Calculated properties

Crystal; Case; Functional; Remark; C 1s XPS binding energy referred to the vacuum level of the surface before adsorption and calibrated to a single measured peak [eV]
amorphous InGaZnO₄ bearing 6.9 OH groups per square nanometer; "C atom (bonded to 3 H and N; one of 6 alike) of intact adsorbed HfCp(NMe2)3, coverage 0.86 per nm²"; PBEsol ΔSCF on r²SCAN+rVV10 geometries; "its lab check passed, but had no case like this; one small patch, and a learned potential made the glass; the surface is metastable, as it has a lower form"; 290.29